Within hybrid DFT (HSE06), orthorhombic iron digermanide (Fmmm) is found to have a N(E) within ~0.4 eV of EF of 0.198 states/eV per atom and a maximum spin magnetic moment on a single atom of 2.696 Bohr magnetons. As measured, FeGe2 (I4/mcm) has an ordered moment of 1 μB (for Fe, 4.2 K, approximate).
Within DFT (r2SCAN), trigonal Pt2SiGe3 (P3m1) (constrained to the Sn2SiGe3 lattice) (remark: doubtful: a control may not isolate what it is meant to, or may not be quite as described) is found to have a N(E) within ~0.2 eV of EF of 0.414 states/eV per atom.
thortveitite-type scandium pyrogermanate was studied in TASK, where its calculated band gap Eg equals 5.9 eV.
Within DFT (r2SCAN), hexagonal InScS2 (P63/mmc) is found to have a volume of 23 A^3/atom.